First-principles data

bare SnO₂(110) in the rutile structure, ordered monolayer of the thiol C11H22S (R-SH → RS* + H*, R = undec-10-enyl, H* on a surface anion) by rev-vdW-DF2 (remark: not checked against measurements; sensitive to the slab's thickness; a small difference, which magnifies errors) → grafting energy per additional molecule between grafting densities of 2.33 and 3.11 nm⁻² (negative = favourable) -2.2 eV, grafting energy per additional molecule between grafting densities of 3.11 and 4.66 nm⁻² (negative = favourable) -0.9 eV
the reaction Ru(hfac)2(CO)2* → Ru(hfac)(CO)2* + hfac* on Ru(0001) precovered with 5.0 O per nm², 1.59 nm² cell, hfac: hexafluoroacetylacetonate by rev-vdW-DF2 (remark: this method missed its lab check on clean surfaces' barriers; the barrier may be too high, as the path starts above the reactants' lowest state; any barrier to entering the layer is left out; DFT didn't follow the whole path) → ETS relative to the gas-phase reactant -1.19 eV
HfO₂(001) (monoclinic, clean surface), ordered monolayer of the phosphonic acid C7H9O3P (R-PO(OH)2 → RPO3H* + H*, R = benzyl, H* on a surface anion), 3.79 molecules per nm², 2 per cell by rev-vdW-DF2 (remark: this kind of calculation missed its lab check; such tilts were far too large; includes a rearrangement of the surface) → mean tilt angle θ of the tails relative to the surface normal 36 degrees
CH3 adsorbed on Al-terminated θ-CuAl2(001) precovered with 1.1 iPr-amd per nm², 1.83 nm² cell, iPr-amd: N,N'-diisopropylacetamidinate by optB88-vdW//rev-vdW-DF2 (remark: the same calculation in rev-vdW-DF2 missed its lab check on clean surfaces) → energy of adsorption (negative = exothermic) -2.38 eV
coherently strained Al₀.₂₅Ga₀.₇₅N on GaN(0001), N atom (bonded to 4 Ga at 1.91 to 1.97 Å; 2.4 Å from the defect's centre; 0.9 Å into the Al0.25Ga0.75N from the interface at the Ga face (0001) of GaN) at interstitial H (charge -1; 2.3 Å into the Al0.25Ga0.75N from the interface at the Ga face (0001) of GaN) in a stack by PBEsol ΔSCF on HSE06 geometries (remark: atoms' shifts narrowly missed their lab check; one small model of the interface; the alloy is an ordered stand-in; includes this model's interface dipole) → shift in the nitrogen 1s core-electron binding energy from its mean inside the pristine GaN -0.67 eV, ΔE_init(N 1s) relative to the mean binding energy inside defect-free GaN -0.66 eV, screening part of ΔBE(N 1s) vs. avg. BE inside defect-free GaN -0.01 eV
polar orthorhombic (Pca21) HfO2 with Ca on 3.12% of the cation sites and Mo on 3.12% of the cation sites, stress-free, one quasi-random Hf30CaMoO64 cell by r2SCAN+rVV10 (remark: not checked against measurements) → Hill-averaged bulk modulus 212 GPa, Hill-averaged shear modulus 114 GPa
non-crystalline In-Zn oxide of metal composition In:Zn = 1:1, Zn atom (bonded to 4 O; 3.89 Å from the defect) at an O vacancy (charge +2; the missing O was bonded to 2 In and 2 Zn; nearest metals Zn at 2.1 Å, Zn at 2.2 Å, In at 2.3 Å, In at 2.8 Å and In at 3.3 Å) by r²SCAN (remark: such values missed their lab check; a learned potential made the glass) → nuclear quadrupole coupling constant C_Q of ⁶⁷Zn 27.1 MHz, electric field gradient asymmetry parameter 0.65
diamond cubic Si (space group Fd-3m), S on Si's site next to Sn on Si's site, charge +1, spin 1/2, about C3v symmetry by HSE06 (remark: probably depends on the cell's size) → total sulfur spin population 0.04 electrons, total silicon spin population 0.89 electrons, total tin spin population 0.07 electrons
Ca-substituted wurtzite ZnO (25% cation-site substitution), (0001) film at +2% biaxial strain, one quasi-random Zn36Ca12O48 cell by r2SCAN+rVV10 (remark: this method missed its lab check) → ε∞ perpendicular to c 3.98, ε∞ parallel to c 3.95
α-cristobalite SiO₂(101) surface with a single-silanol density of 4.9 nm⁻², reaction O-Cr(C5H5)* + H2O → O-Cr(OH)* + CpH (co-reactant's ligand exchange; following O-H* + CrCp2 → O-Cr(C5H5)* + CpH; the grafted Cr is bonded to one O and one OH of the surface), 1.63 nm² cell by transition-state theory on r2SCAN+rVV10 (remark: this method missed its lab check on barriers; a lower path may exist; the products lie above the transition state) → log10 of the rate in s⁻¹ per unoccupied site for gas-phase reactant at 1 Torr crossing the barrier at 100 °C 0.4, log10 of the rate in s⁻¹ per unoccupied site for gas-phase reactant at 1 Torr crossing the barrier at 200 °C 0.5, log10 of the rate in s⁻¹ per unoccupied site for gas-phase reactant at 1 Torr crossing the barrier at 300 °C 0.6, log10 of the rate in s⁻¹ per unoccupied site for gas-phase reactant at 1 Torr crossing the barrier at 400 °C 0.6, base-10 logarithm of the rate constant (s⁻¹) at 100 °C, with the adsorbed state as the initial state 0.7, base-10 logarithm of the rate constant (s⁻¹) at 200 °C, with the adsorbed state as the initial state 3.0
monolayer PtS2 on a polar monolayer of CuBiP2S6, √3×√3 on 1×1 cells, rotated by 30°, the polar layer strained to fit, the polar layer's dipole away from PtS2, which lies on its side without the Cu by optB86b-vdW (remark: not checked against measurements) → calculated band-gap energy 1.6 eV
molybdenum phosphide (space group P6̄m2, hexagonal), In replacing Mo, rich limits set by the pure elements or spontaneous vacancies, ignoring other compounds by r²SCAN (remark: not checked against measurements) → In impurity formation energy in the Mo-rich limit, referenced to bulk In 4.11 eV, In impurity formation energy in the P-rich limit, referenced to bulk In 2.70 eV
product complex of the gas-phase protolysis ScCp2Cl + HCl → ScCpCl2 + CpH, singlet by PW6B95-D3(BJ)//ωB97X-D3(BJ) (remark: not checked against measurements) → ΔH(298 K) relative to separated reactants -66.7 kJ/mol
zinc blende AlN with Sr on 12.5% of the cation sites and Zr on 12.5% of the cation sites, stress-free, one quasi-random Al36Sr6Zr6N48 cell by r2SCAN+rVV10 → mean net Bader charge of Al 2.48 e, mean net Bader charge of Zr 2.24 e, mean net Bader charge of Sr 1.40 e, mean net Bader charge of N -2.31 e
hydroxylated w-ZnO(0001) with a bridging OH coverage of 5.6 nm⁻², surface Zn atom (bonded to 4 O; 1.2 Å below the adsorbate-free surface's top heavy atom; one of 2 alike) beside intact adsorbed ClF3, coverage 0.92 per nm² by r2SCAN+rVV10 (remark: the slab has an unscreened polarization field; partly dissociated, with a bond stretched by over 18%; at best metastable, as a reacted form is lower; a bond of the surface opens) → distance from Zn to its nearest bonded O neighbour 1.97 Å, length of the longest zinc–oxygen bond 2.13 Å
gallium nitride, vacancy–Zn defect pair (V_Ga–Zn_Ga), net spin 2 μB at charge 0 and 3 μB at charge -1, in a metastable form at charge 0 by HISS (remark: the same atoms are lower as another defect; may be a broken-symmetry spin state; the spin is unsure; the carrier changes its orbital on the way; such barriers missed their lab check, and real ones can be far lower) → Marcus-theory energy barrier to hole capture, initial charge -1 0.31 eV
non-crystalline In-Ga oxide of metal composition In:Ga = 3:1, O atom (bonded to 2 In and 2 Ga; 3.20 Å from the defect) at an O vacancy holding two H (charge 0; as two H on metals; the missing O was bonded to 3 In and 1 Ga; nearest metals In at 2.1 Å, Ga at 2.2 Å, In at 2.3 Å, In at 2.4 Å and In at 3.3 Å) by r²SCAN (remark: such values missed their lab check; a learned potential made the glass) → NQCC C_Q for ¹⁷O 1.11 MHz, electric field gradient asymmetry parameter 0.82
1L-In₂S₃ (α-In₂Se₃ type), at +2% biaxial strain, in a form with sixfold metals and the middle anion off-centre, on the polar form's lattice by PBEsol (remark: not checked against measurements) → total-energy difference E − E(polar) 28.05 meV per 5-atom cell
bare hexagonal La2O3(0001), ordered monolayer of the phosphonic acid C8H19O3P (R-PO(OH)2 → RPO3H* + H*, R = octyl, H* on a surface anion), 2.99 molecules per nm², 2 per cell by BEEF-vdW on rev-vdW-DF2 geometries (remark: not checked against measurements; protons moved, so the layer isn't quite the equation's product; includes a rearrangement of the surface) → ΔE_rxn per molecule (vs uncoated surface + gas, negative if favourable) -3.57 eV
purple plague (space group Fm3̄m, cubic), vacancy–N defect pair (V_Al–Nᵢ) by r2SCAN + defect scattering theory (remark: not checked against measurements; spin-orbit coupling would change it; only metastable, as the same atoms are lower as a pair) → residual resistivity per atomic percent in the dilute limit 22.9 μΩ cm per at.%
HF₂⁻-induced splitting of Si(OH)F₂-GeH₃ (SiGe model cluster) at its Si–Ge bond under aqueous conditions, 3 further explicit waters, etchant at 1 mol/L, associative path by ωB97M-V/SMD//B3LYP-D4 (remark: this method missed its lab check) → electronic energy of TS4 (H transfer) relative to the separated reactants -49.2 kJ/mol, electronic energy of the fourth intermediate relative to the separated reactants (with the bond broken and a new group on the center) -60.4 kJ/mol, ΔE_elec(TS5), H transfer, referenced to separated reactants -58.2 kJ/mol, electronic energy ΔE of the product complex referenced to the free reactants -183.0 kJ/mol
bcc Mo(110) / 15 atomic planes of O-terminated monoclinic MoO2(010) / bcc Mo(110) junction, listed from the bottom up, matched at 12:3:12 surface cells, strained by up to 2.8%, each crystal's close-packed rows turned from the last one's by 12° then 12° by r²SCAN (remark: this method missed its lab check; an idealized interface; a layer is distorted or partly rebuilt) → work of adhesion of the interface between the lower Mo and the MoO₂ layer 2.56 J m⁻²
zinc-blende ZnS (space group F-43m), Cd on Zn's site by r²SCAN → QTAIM charge of the Cd atom with the defect in the 0 charge state 0.92 e
Hg-substituted GaSb (F-43m, 3.12% Hg occupancy on the Ga site, 5.5×10²⁰ cm⁻³), periodic array of neutral dopants, at the undoped r2SCAN+rVV10 lattice, no spin-orbit coupling by LAK on r2SCAN geometries (remark: the same calculation in HSE06 missed its lab check) → blue shift of the absorption edge 0.373 eV, optical effective mass of holes m*_opt 0.327 m₀, unscreened plasma energy ħω_p 1.52 eV